| Formula | System | Functional | Remark | Result |
|---|---|---|---|---|
| bromine-passivated Si(100)-2×1 surface with one bromine atom on each dimer atom | etch step (*Si)2(*SiBr)SiBr + H2O(g) → (*Si)2SiBr(OH) + *SiHBr (H2O breaking the Si-Si dimer bond), 1.18 nm² supercell | r²SCAN+rVV10 | - | length of the new Si-O bond in the product 1.64 Å; length of the new Si-H bond in the product 1.51 Å |
| amorphous SiO2 surface bearing 4.1 OH groups per nm² | reaction O-H* + SiMe3(NC4H8) → O-SiMe2(NC4H8)* + CH4 (first ligand exchange), surface cell area 1.45 nm² | r²SCAN+rVV10 | one patch of a glass that a learned potential made; the reference surface relaxed to a lower form | length of the new Si-O bond in the product 1.70 Å |
| β-Si3N4(0001) surface with 6.0 OH groups and 6.0 NH groups per nm² | etch step (*N)2(*NH)Si(OH) + H2O(g) → (*N)2Si(OH)2···*NH2 (H2O adding across the Si-N back bond (to *NH), with a neighbouring group of the surface as the proton's relay), 1.50 nm² supercell | r²SCAN+rVV10 | the surface is metastable, as it has a lower form | length of the new Si-O bond in the product 1.77 Å; length of the new O-H bond in the product 0.99 Å; length of the new N-H bond in the product 1.03 Å |
| a-Al2O3 with an OH site density of 7.2 sites/nm² | reaction SiMe2(tBu)(NMe2) → SiMe2(tBu)* + NMe2* (SiMe2(tBu)(NMe2) = (tert-butyl)(dimethylamino)dimethylsilane), 1.11 nm² surface unit cell | r²SCAN+rVV10 | one patch of a glass that a learned potential made; other bonds change too; the slab has a lower form | length of the new Si-O bond in the product 1.64 Å; length of the new N-Al bond in the product 1.85 Å |